First-principles data

compound	system	functional	remark	onset of the O K-edge absorption (where the cross-section reaches 0.25 Mb) [eV]	centroid of the O K-edge absorption (over 528 to 548 eV) [eV]	peak energy of the O K-edge absorption (1st of 2 peaks) [eV]	peak energy of the O K-edge absorption (2nd of 2 peaks) [eV]
amorphous InGaZnO4 with a low mass density of 4.75 g cm⁻³	O atom (neighbours Ga at 1.80 Å (which has 4 O), In at 2.11 Å (5 O), In at 2.13 Å (5 O)), melt-quench model no. 1, without defects, 1 eV smearing, energy calibration from the experimental ZnO peak position	r²SCAN with a full core hole	such values missed their lab check; a learned potential made the glass	531.80	538.43	533.4	537.7